Computed values

We ran r²SCAN+SOC on Y2Nb3C4 (space group C2/m) (remark: doubtful: it includes the strain energy of another functional's geometry) and found that its E_form is -0.68 eV/atom.